DFT results

With r2SCAN, we obtain for hexagonal C2Hf4InSi in P-6m2, #187 a volume of 16.5 Å³ per atom. With r2SCAN, we obtain for Mn$_{2}$Rh$_{3}$Zn in Cmmm a volume of 13.7 Å³ per atom. With r2SCAN, we obtain for Y$_{4}$PtPS$_{2}$ in P2/m a volume of 22.6 Å³ per atom. Calculations on Li3V(PO4)2 in P-1 with r2SCAN+U yield a volume of 9.6 Å³ per atom. Calculations on LiCu$_{2}$O$_{2}$ in Pnma with r2SCAN+U yield a volume of 10.0 Å³ per atom. Calculations on Fr$_{2}$NpF$_{6}$ in P-3m1 with r2SCAN yield a volume of 22.0 Å³ per atom. With r2SCAN+rVV10, we obtain for CsTl$_{2}$AtF$_{2}$ in P2$_{1}$/m a volume of 30.6 Å³ per atom. Calculations on ordered Hf$_{0.5}$Ti$_{0.5}$In in P4/mmm with r2SCAN yield a volume of 20.3 Å³ per atom.